Calculated properties

Hg-1223 (Ba₂Ca₂Cu₃HgO₈), 600 K / DFT-r2SCAN / median v_g (heat carriers, lowest-κ direction) 1.4 km/s / κ-weighted median phonon lifetime for transport along the least conductive direction 15 ps
IrTe₆Br₃ [R3̄c], 300 K / r2SCAN+rVV10 / median group velocity v_g of the heat carriers in the direction of maximum thermal conductivity 1.3 km/s / median heat-carrier lifetime in the most thermally conductive direction 5.7 ps